Calculated properties

Al(CH3)2Cl(a) → Al(CH3)2(a) + Cl(a) on the Al-terminated (100) face of RuAl was studied in RPBE//rev-vdW-DF2 (remark: this method puts whole depositions too far uphill), where its reaction energy (each species adsorbed separately) equals 0.38 eV.